LaYCuO4 [I4mm], neutral yttrium self-interstitial (Y_i), 35-atom supercell, referenced to the pure elements
functional: PBEsol
remark: doubtful
ΔE_f: -1.7 eV

ScAl2As3 [P-6m2], neutral scandium vacancy (V_Sc), 24-atom supercell, referenced to the pure elements
functional: PET-OMAD-S (machine-learned potential)
ΔE_f: 3.9 eV

GeSi5 [Imm2], neutral silicon vacancy (V_Si) (next to 4 Si), Si-rich limit, 30-atom supercell
functional: PBE
remark: doubtful: it includes the strain energy of another functional's geometry
ΔE_f: 3.5 eV

Cd2Ta2O7 [Fd-3m], neutral O vacancy (4-fold site), 44-atom cell, from the pure elements
functional: PBE
remark: doubtful: it includes the strain energy of another functional's geometry
ΔE_f: 3.4 eV

Ge2Si [P3m1], neutral silicon vacancy (V_Si) (site 4 of 4), Si-rich limit, 36-atom supercell
functional: PBEsol
remark: doubtful
ΔE_f: 2.1 eV

KLaTi2O6 [Amm2], neutral oxygen vacancy (V_O) (site 3 of 3), 30-atom supercell, referenced to the pure elements
functional: PBE
ΔE_f: 4.5 eV

ordered Sc0.5Al0.5N [P4/mmm], neutral scandium on the aluminum site (Sc_Al), 32-atom supercell, referenced to the pure elements
functional: MS2
remark: doubtful: it includes the strain energy of another functional's geometry
ΔE_f: -2.1 eV

NiTi2 [Fm-3m], neutral nickel on the titanium site (Ni_Ti), Ni-rich limit, 24-atom supercell
functional: PET-OMat-S (machine-learned potential)
ΔE_f: -0.4 eV

PbMg2S3O12 [P63/m], neutral interstitial hydrogen (H_i), 36-atom supercell, referenced to the pure elements
functional: PBEsol
remark: doubtful: it includes the strain energy of another functional's geometry
ΔE_f: 2.4 eV

Bi3Se4 [R-3m], neutral Bi-on-Se antisite (3-fold site), 28-atom cell, Bi-rich
functional: PET-OMAD-S (machine-learned potential)
remark: doubtful: it includes the strain energy of another functional's geometry
ΔE_f: -0.4 eV

ordered InP0.5As0.5 [R3m], neutral phosphorus on the indium site (P_In) (next to 3 As and 1 P), 28-atom supercell, referenced to the pure elements
functional: LDA
remark: doubtful: it includes the strain energy of another functional's geometry
ΔE_f: 2.2 eV

Si8Ge7Sn [Cm], neutral Sn-on-Si antisite (site 5 of 8), 48-atom cell, from the pure elements
functional: LDA
remark: doubtful: it includes the strain energy of another functional's geometry
ΔE_f: -0.1 eV